DFT results

According to RPBE//rev-vdW-DF2, the reaction Rh(CH2CHCH2)3* → Rh(CH2CHCH2)2(CH2CHCH)* + H* on Rh(111) precovered with 5.1 O per nm² (1.57 nm² cell) (remark: any barrier to entering the layer is left out) has a transition-state energy relative to the gas-phase reactant of 1.30 eV.
At the HSE06-D3(BJ)//r2SCAN+rVV10 level, the reaction SiH3* + H* → SiH2* + H2(g) (elimination from an adsorbed fragment; the group's H leaves with the other site's H, and its Si atom bonds to that site) at two neighbouring atoms of a step's edge (C-SiH3 and C-H) on otherwise H-covered 4H-SiC(0001) with bilayer steps (2.62 nm² cell) (remark: not checked against measurements) shows an energy barrier measured from the start of the path of 3.51 eV and a reverse activation barrier measured from the adsorbed final state of 1.06 eV.
At the r2SCAN level, the S–Si complex (S_As–Si_As) in gallium arsenide (GaAs) (charge 0, Cs symmetry, local vibrational mode: the 2nd highest of 3) shows a fraction of the mode's kinetic energy localized on the defect's Si atom of 0.79, a largest single-atom fractional contribution to the mode kinetic energy among the 3 Ga neighbors 2.37 Å away from the Si of the defect of 0.10, a squared amplitude of the normalized mass-weighted eigenvector on a Ga atom 2.37 Å from the defect Si, 2nd largest of 3 such values of 0.04, a kinetic energy fraction of the mode localised on the 3rd largest contributor of the 3 Ga neighbours at 2.37 Å from the defect Si of 0.04 and an angle of the mode eigenvector to a ⟨100⟩ axis at the defect's silicon atom of 18 degrees.
At the HSE06 on r2SCAN geometries level, an O atom (neighbours Zn at 1.82 Å (which has 3 O), Zn at 1.91 Å (4 O), In at 2.06 Å (5 O); 3.4 Å from the defect) at an O vacancy (charge +1; the missing O was bonded to 1 In and 3 Zn; nearest metals Zn at 1.9 Å, In at 1.9 Å, Zn at 2.3 Å, Zn at 2.5 Å and Zn at 3.5 Å) in amorphous In-Ga-Zn oxide (In:Ga:Zn = 1:1:2) (remark: a learned potential made the glass; this form is never the stable one in HSE06) shows a s contribution to the local spin moment in the PAW sphere of 0.005 electrons and an atomic p spin population (PAW sphere) of 0.075 electrons.